Simulation summary

Formula & Symmetry & Theory & Enthalpy of formation [eV per atom] \\
\hline
scandium tantalum nitride ScTa2N3 & P63/mmc, No. 194 & r2SCAN & -1.69 \\
Sr3Y2Si3O12 & Ia-3d & r2SCAN & -3.42 \\
CsAg intermetallic & Pm-3m, No. 221 & r2SCAN & 0.11 \\
copper iron fluoride CuFeF6 & R32, No. 155 & PBE & -1.80 \\
ordered Mg0.25Hg0.75Se & P-4m2, No. 115 & r2SCAN+rVV10 & -0.53 \\
manganese protactinium oxide MnPa2O6 & C2/c, No. 15 & r2SCAN+U & -3.57 \\
calcium iron germanide CaFeGe & P4/nmm, No. 129 & r2SCAN & -0.41 \\
CaLaSi & I4/mmm & r2SCAN & -0.56 \\